Computed values

formula  space group  case  functional  remark  result
monoclinic HfO2  P21/c  Ba on Hf's site next to a vacancy of O, on the O site with 3 Hf neighbours at a mean 2.08 Å, net spin 0 μB at charge -2 and 1 μB at charge -3  HSE06  such energies were too low in their lab check  vertical photoionization energy (electron release from charge -3) 0.92 eV
amorphous InGaZnO4 of low density (5.53 g/cm³)  -  H atom (neighbours In at 1.82 Å (which has 3 O); nearest O at 2.70 and 2.77 Å) at an O vacancy with one H 2.5 Å away (charge -1; as H on metal; the missing O was bonded to 4 In; the metals nearest to the vacant site are In at 1.9 Å, In at 2.0 Å, In at 2.5 Å, In at 2.7 Å and Ga at 3.6 Å)  LAK on r²SCAN geometries  such values missed their lab check, which had only other elements; a learned potential made the glass; metals trap two of the electrons, and in HSE06 such forms are almost never as stable as charge +1; includes a lasting rearrangement of the glass  quadrupole coupling C_Q of ²H 0.047 MHz; field-gradient asymmetry η 0.09